PBEsol run on Ag3Cu3SnSb (Pmm2), at 16 GPa finished: lattice constant a = 4.345 Å, lattice constant b = 5.582 Å, lattice constant c = 4.842 Å, density = 10.67 g/cm³, mean distance to the nearest neighbour = 2.688 Å, shortest distance from Ag to its first shell of neighbours = 2.672 Å